{"formula": "short-circuited Mo(110)/Hf₀.₅Zr₀.₅O₂(001)/Mo(110) capacitor with a polar Pca2_1 film", "case": "8 cation planes thick, ordered alloy, bcc Mo strained to fit the film, abrupt single-domain model, polarization counted from cubic fluorite, with 1/6 O removed for each outermost cation at its top interface, polarized toward the top interface", "xc": "LDA on r²SCAN+rVV10 geometries", "remark": "not checked against measurements", "top-interface CBO shift from the stoichiometric-interface value [eV]": 0.13}